First-principles data

With r2SCAN, we obtain for Sn3Rh2Y2 in No. 12 a plasma frequency of 3.67 eV, a rms Fermi velocity of 4.38 ×10⁵ m/s, a resistivity times mean free path of 17.7 ×10⁻¹⁶ Ω m², a lowest plasma frequency of 3.05 eV, a highest plasma frequency of 4.17 eV and a resistivity times mean free path along best axis of 14.0 ×10⁻¹⁶ Ω m².